MoW3Te8 (Cc) was studied in optB88-vdW, where its calculated energy band gap equals 0.00 eV.